Simulation summary

the aqueous cleavage of the Si-Si bond of Si(OH)3-SiH3 (a cluster model of silicon) by water, no further explicit waters, etchant at 1 mol/L, direct path with no adduct by PBE0-D3(BJ)/SMD//B3LYP-D4 (remark: this method missed its lab check) => Gibbs energy of the reactant complex relative to the separated reactants (25 °C) 4.8 kJ/mol, Gibbs energy of the transition state relative to the separated reactants (Si-O forms, Si-Si breaks and H transfer, 25 °C) 148.5 kJ/mol, Gibbs energy of the product complex relative to the separated reactants (25 °C) -82.9 kJ/mol
wet-etch reaction in which aqueous F⁻ breaks the Si-H bond of a Si(GeH3)2(OH)-H cluster modeling SiGe, microsolvated by 3 extra waters, 1 mol/L etchant, associative route by PBE0-D3(BJ)/SMD//B3LYP-D4 (remark: this method missed its lab check) => Gibbs energy of the reactant complex relative to the separated reactants (25 °C) 16.0 kJ/mol, Gibbs energy of the first transition state relative to the separated reactants (Si-F forms, 25 °C) 43.6 kJ/mol, Gibbs energy of the first intermediate relative to the separated reactants (adduct, 25 °C) 32.3 kJ/mol, Gibbs energy of the second intermediate relative to the separated reactants (with the bond broken and a new group on the center, 25 °C) 85.1 kJ/mol, Gibbs energy of the product complex relative to the separated reactants (25 °C) -36.8 kJ/mol
the aqueous cleavage of the Si-O bond of Si(OSiH3)2(SiH3)-OSiH3 (a cluster model of silicon's native oxide) by HF2⁻, 3 further explicit waters, etchant at 1 mol/L, associative path by LC-ωPBE-D3(BJ)/SMD//B3LYP-D4 (remark: this method missed its lab check) => Gibbs energy of the reactant complex relative to the separated reactants (25 °C) 39.8 kJ/mol, Gibbs energy of the first transition state relative to the separated reactants (Si-F forms, 25 °C) 53.9 kJ/mol, Gibbs energy of the intermediate relative to the separated reactants (adduct, 25 °C) 44.6 kJ/mol, Gibbs energy of the second transition state relative to the separated reactants (Si-O breaks and H transfer, 25 °C) 59.1 kJ/mol, Gibbs energy of the product complex relative to the separated reactants (25 °C) 21.1 kJ/mol
aqueous Ge-H bond hydrolysis in Ge(GeH3)2F-H (a Ge model cluster), microsolvated by 3 additional waters, in pure water, associative channel by PBE0-D3(BJ)/SMD//B3LYP-D4 (remark: this method missed its lab check) => Gibbs energy of the reactant complex relative to the separated reactants (25 °C) 21.8 kJ/mol, Gibbs energy of the intermediate relative to the separated reactants (adduct, 25 °C) 22.0 kJ/mol, Gibbs energy of the second transition state relative to the separated reactants (Ge-H breaks and 4 H transfers, 25 °C) 126.6 kJ/mol, Gibbs energy of the product complex relative to the separated reactants (25 °C) 4.6 kJ/mol
the aqueous oxidation of the Si-Si bond of SiH(OH)-SiH2 in the ring SiH(OH)(SiH2)4 (a cluster model of amorphous silicon) by HO2⁻, 3 further explicit waters, etchant at 1 mol/L, multistep oxidation by PBE0-D3(BJ)/SMD//B3LYP-D4 (remark: this method missed its lab check) => Gibbs energy of the reactant complex relative to the separated reactants (25 °C) -16.5 kJ/mol, Gibbs energy of the first transition state relative to the separated reactants (Si-O forms, 25 °C) 17.2 kJ/mol, Gibbs energy of the intermediate relative to the separated reactants (adduct, 25 °C) -3.5 kJ/mol, Gibbs energy of the second transition state relative to the separated reactants (Si-O forms, Si-Si breaks, O-O breaks and H transfer, 25 °C) 0.8 kJ/mol, Gibbs energy of the product complex relative to the separated reactants (25 °C) -514.4 kJ/mol
Ga–O bond cleavage in Ga(OH)2(H2O)-OGa(OH)2(H2O) (a cluster model of Ga2O3) by Cl⁻ in aqueous solution, plus 3 explicit H2O, etchant conc. 1 M, route beginning with attachment of the incoming group to the metal by r²SCAN-D4/SMD//B3LYP-D4 (remark: this method missed its lab check; includes the metal's uptake of water; the metal may hold too few waters; forms with a further bridge, which can be much lower, were left out) => Gibbs energy of the reactant complex relative to the separated reactants (25 °C) -18.0 kJ/mol, Gibbs energy of the first transition state relative to the separated reactants (Ga-Cl forms and H transfer, 25 °C) -10.2 kJ/mol, Gibbs energy of the intermediate relative to the separated reactants (with the bond whole and a new group other than water on the metal, 25 °C) -21.5 kJ/mol, Gibbs energy of the second transition state relative to the separated reactants (Ga-O breaks, 25 °C) 1.9 kJ/mol, Gibbs energy of the product complex relative to the separated reactants (25 °C) -9.5 kJ/mol
the aqueous cleavage of the Si-O bond of Si(OSiH3)2(OCH3)-OSiH3 (a cluster model of SiO2) by water (helped by H3PO4), 3 further explicit waters, etchant at 1 mol/L, associative path by ωB97M-V/SMD//B3LYP-D4 (remark: this method missed its lab check) => Gibbs energy of the reactant complex relative to the separated reactants (25 °C) 21.3 kJ/mol, Gibbs energy of the first transition state relative to the separated reactants (Si-O forms, 25 °C) 68.5 kJ/mol, Gibbs energy of the first intermediate relative to the separated reactants (adduct, 25 °C) 68.4 kJ/mol, Gibbs energy of the second transition state relative to the separated reactants (H transfer, 25 °C) 91.0 kJ/mol, Gibbs energy of the second intermediate relative to the separated reactants (adduct, 25 °C) 88.7 kJ/mol, Gibbs energy of the third transition state relative to the separated reactants (H transfer, 25 °C) 93.4 kJ/mol
Si–H oxidation in SiH(SiH3)2–H (Si cluster model) by H2SO5(aq), concerted oxidation pathway, 3 extra explicit waters, 1 mol L⁻¹ pre-associated etchant by PBE0-D3(BJ)/SMD//B3LYP-D4 (remark: this method missed its lab check) => Gibbs energy of the reactant complex relative to the separated reactants (25 °C) 33.0 kJ/mol, Gibbs energy of the transition state relative to the separated reactants (Si-O forms, H-O forms, Si-H breaks, O-O breaks and H transfer, 25 °C) 113.6 kJ/mol, Gibbs energy of the product complex relative to the separated reactants (25 °C) -394.5 kJ/mol
Sn–O bond scission in Sn(OH)2F-OSn(OH)3, a molecular model of SnO2, via acidic hydrolysis with H3O⁺ in water, 3 extra explicit H2O, [etchant] = 1 M, hydrolysis pathway by ωB97M-V/SMD//B3LYP-D4 (remark: this method missed its lab check; includes the metal's uptake of water; the metal may hold too few waters; forms with a further bridge, which can be much lower, were left out) => Gibbs energy of the reactant complex relative to the separated reactants (25 °C) -89.9 kJ/mol, Gibbs energy of the transition state relative to the separated reactants (Sn-O breaks, 25 °C) -44.4 kJ/mol, Gibbs energy of the product complex relative to the separated reactants (25 °C) -78.6 kJ/mol
In–N bond cleavage in In(OH)2(H2O)-NHIn(OH)2(H2O) (a cluster model of InN) by F⁻ in aqueous solution, plus 3 explicit H2O, etchant conc. 1 M, route beginning with attachment of the incoming group to the metal by ωB97M-V/C-PCM//B3LYP-D4 (remark: this method missed its lab check; includes the metal's uptake of water; the metal may hold too few waters; forms with a further bridge, which can be much lower, were left out) => Gibbs energy of the reactant complex relative to the separated reactants (25 °C) -23.7 kJ/mol, Gibbs energy of the first transition state relative to the separated reactants (In-F forms, 25 °C) -8.4 kJ/mol, Gibbs energy of the intermediate relative to the separated reactants (with the bond whole and a new group other than water on the metal, 25 °C) -63.1 kJ/mol, Gibbs energy of the second transition state relative to the separated reactants (In-N breaks, 25 °C) 3.4 kJ/mol, Gibbs energy of the product complex relative to the separated reactants (25 °C) -21.8 kJ/mol
aqueous cleavage of the Si-Br bond of Si(SiH3)3-Br (a cluster model of silicon after a halogen's etch) by water (helped by NH4⁺), microsolvated by 3 extra waters, 1 mol/L etchant, associative route by ωB97M-V/C-PCM//B3LYP-D4 (remark: this method missed its lab check) => Gibbs energy of the reactant complex relative to the separated reactants (25 °C) 36.7 kJ/mol, Gibbs energy of the first transition state relative to the separated reactants (Si-O forms, 25 °C) 40.8 kJ/mol, Gibbs energy of the intermediate relative to the separated reactants (adduct, 25 °C) 27.9 kJ/mol, Gibbs energy of the second transition state relative to the separated reactants (Si-Br breaks and H transfer, 25 °C) 29.7 kJ/mol, Gibbs energy of the product complex relative to the separated reactants (25 °C) 19.6 kJ/mol
reaction of aqueous HF with Si(SiH3)3-H (a cluster model of silicon) that breaks the Si-H bond, 3 extra explicit H2O, [etchant] = 1 M, direct route, no adduct by ωB97M-V/SMD//B3LYP-D4 (remark: this method missed its lab check) => Gibbs energy of the reactant complex relative to the separated reactants (25 °C) 31.5 kJ/mol, Gibbs energy of the transition state relative to the separated reactants (Si-F forms, Si-H breaks and 4 H transfers, 25 °C) 106.3 kJ/mol, Gibbs energy of the product complex relative to the separated reactants (25 °C) -22.6 kJ/mol